First-principles data

Within r2SCAN+rVV10, the etch step (*O)SiF3 + HCl(g) + H2O(g) → *OH + H2O(g) + SiClF3(g) (HCl breaking the last Si-O back bond, with H2O as the proton's relay; once the site has reacted with 2 HF) on amorphous SiO2 with 4.1 OH per nm² (at a site where one Si atom starts bonded to F at 1.56, F at 1.57, F at 1.57, O at 1.60 Å, 1.45 nm² cell) (remark: one patch of a glass that a learned potential made; one site of one small amorphous model; the surface is metastable, as it has a lower form) is found to have a ZPE correction to the activation energy from the adsorbed state of 0.04 eV, a ΔZPE of the transition state relative to the separated reactants of 0.22 eV and a ZPVE correction to ΔE<sub>rxn</sub> (separated products relative to separated reactants) of 0.11 eV.